First-principles data

Task: estimate the r2SCAN+rVV10 result for MoO2Br2 adsorbed on AlN(0001), with NH2 on three in four of the top Al atoms and NH3 on the rest (1.00 nm² cell) (remark: not checked against measurements; includes a surface proton's move; the polar slab has an unscreened field).
Answer: molecular adsorption energy (negative if bound) -0.82 eV

Q: What does optB88-vdW//r2SCAN+rVV10 give for tricarbonyl(trimethylenemethane)ruthenium adsorbed on a full inhibitor layer of benzaldehyde (bound by benzaldehyde → C7H5O* + ½ H2; 2.5 per nm²) on pristine Ru(0001) (1.57 nm² of surface per supercell) (remark: not checked against measurements)?
A: The molecular adsorption energy (negative if bound) is -0.86 eV.